According to binary-encounter-Bethe (BEB) theory on Hartree-Fock orbitals with an ωB97M-V threshold, gaseous HfCp(NH2)2 (name: diamido(cyclopentadienyl)hafnium) (remark: not checked against measurements; Hartree-Fock's electronic state may differ from DFT's) has a peak total electron-impact ionization cross section of 21.0 Å² and an electron energy at the peak of the ionization cross section of 72 eV.
According to binary-encounter-Bethe (BEB) theory on Hartree-Fock orbitals with an ωB97M-V threshold, gaseous SiH3(CH2tBu) (name: (neopentyl)silane) (remark: not checked against measurements) has a peak total electron-impact ionization cross section of 17.3 Å² and an electron energy at the peak of the ionization cross section of 72 eV.
According to binary-encounter-Bethe (BEB) theory on Hartree-Fock orbitals with an ωB97M-V threshold, gaseous PtF2 (name: platinum difluoride) (remark: not checked against measurements; Hartree-Fock's electronic state may differ from DFT's) has a peak total electron-impact ionization cross section of 6.42 Å² and an electron energy at the peak of the ionization cross section of 106 eV.
At the binary-encounter-Bethe (BEB) theory on Hartree-Fock orbitals with an ωB97M-V threshold level, gaseous BHEt2 (name: diethylborane) (remark: not checked against measurements) shows a peak total electron-impact ionization cross section of 13.4 Å² and an electron energy at the peak of the ionization cross section of 74 eV.
According to binary-encounter-Bethe (BEB) theory on Hartree-Fock orbitals with an ωB97M-V threshold, gaseous BF3(OH2) (name: aquatrifluoroboron) (remark: not checked against measurements; its ionization threshold is unsure) has a peak total electron-impact ionization cross section of 6.37 Å² and an electron energy at the peak of the ionization cross section of 118 eV.
At the binary-encounter-Bethe (BEB) theory on Hartree-Fock orbitals with an ωB97M-V threshold level, gaseous SiH2(NEt2) (name: (diethylamido)dihydridosilicon) (remark: not checked against measurements) shows a peak total electron-impact ionization cross section of 16.8 Å² and an electron energy at the peak of the ionization cross section of 72 eV.
At the binary-encounter-Bethe (BEB) theory on Hartree-Fock orbitals with an ωB97M-V threshold level, gaseous AlMe2(acac) (name: (acetylacetonato)dimethylaluminium) (remark: not checked against measurements) shows a peak total electron-impact ionization cross section of 22.0 Å² and an electron energy at the peak of the ionization cross section of 78 eV.
At the binary-encounter-Bethe (BEB) theory on Hartree-Fock orbitals with an ωB97M-V threshold level, gaseous Sn(OH)(Me-amd) (name: (N,N'-dimethylacetamidinato)(hydroxo)tin) (remark: not checked against measurements) shows a peak total electron-impact ionization cross section of 19.3 Å² and an electron energy at the peak of the ionization cross section of 75 eV.
At the binary-encounter-Bethe (BEB) theory on Hartree-Fock orbitals with an ωB97M-V threshold level, gaseous Se(OMe)2 (name: dimethoxoselenium) (remark: not checked against measurements) shows a peak total electron-impact ionization cross section of 12.1 Å² and an electron energy at the peak of the ionization cross section of 80 eV.
According to binary-encounter-Bethe (BEB) theory on Hartree-Fock orbitals with an ωB97M-V threshold, gaseous W(CO)4(CNMe) (name: tetracarbonyl(methyl isocyanide)tungsten) (remark: not checked against measurements; its ionization threshold is unsure; Hartree-Fock's electronic state may differ from DFT's) has a peak total electron-impact ionization cross section of 22.7 Å² and an electron energy at the peak of the ionization cross section of 82 eV.
At the binary-encounter-Bethe (BEB) theory on Hartree-Fock orbitals with an ωB97M-V threshold level, gaseous BCl(OiPr) (name: chloro(isopropoxo)boron) (remark: not checked against measurements) shows a peak total electron-impact ionization cross section of 13.7 Å² and an electron energy at the peak of the ionization cross section of 78 eV.
According to binary-encounter-Bethe (BEB) theory on Hartree-Fock orbitals with an ωB97M-V threshold, gaseous HfCl3(OEt) (name: trichloro(ethoxo)hafnium) (remark: not checked against measurements; Hartree-Fock's electronic state may differ from DFT's) has a peak total electron-impact ionization cross section of 19.3 Å² and an electron energy at the peak of the ionization cross section of 76 eV.
At the binary-encounter-Bethe (BEB) theory on Hartree-Fock orbitals with an ωB97M-V threshold level, gaseous AlMe(acac) (name: (acetylacetonato)(methyl)aluminium) (remark: not checked against measurements) shows a peak total electron-impact ionization cross section of 19.5 Å² and an electron energy at the peak of the ionization cross section of 76 eV.
At the binary-encounter-Bethe (BEB) theory on Hartree-Fock orbitals with an ωB97M-V threshold level, gaseous Ta(OH) (name: hydroxotantalum) (remark: not checked against measurements; Hartree-Fock's electronic state may differ from DFT's) shows a peak total electron-impact ionization cross section of 7.76 Å² and an electron energy at the peak of the ionization cross section of 60 eV.
According to binary-encounter-Bethe (BEB) theory on Hartree-Fock orbitals with an ωB97M-V threshold, gaseous W(CO)4(SMe2) (name: tetracarbonyl(dimethyl sulfide)tungsten) (remark: not checked against measurements; Hartree-Fock's electronic state may differ from DFT's) has a peak total electron-impact ionization cross section of 25.0 Å² and an electron energy at the peak of the ionization cross section of 80 eV.
According to binary-encounter-Bethe (BEB) theory on Hartree-Fock orbitals with an ωB97M-V threshold, gaseous TiCpMe3 (name: (cyclopentadienyl)trimethyltitanium) (remark: not checked against measurements; Hartree-Fock's electronic state may differ from DFT's) has a peak total electron-impact ionization cross section of 23.3 Å² and an electron energy at the peak of the ionization cross section of 74 eV.